{"formula": "Cd3ZnO4", "sg": "Pm-3m, no. 221", "xc": "GGA-PBEsol", "remark": "doubtful: the cell and its end members may not have kept one structure", "mixing energy relative to CdO and ZnO in the Fm-3m structure [meV per atom]": 72.27}
{"formula": "CdZn3O4", "sg": "Pm-3m, no. 221", "xc": "GGA-PBEsol", "remark": "doubtful: the cell and its end members may not have kept one structure", "mixing energy relative to CdO and ZnO in the Fm-3m structure [meV per atom]": 94.31}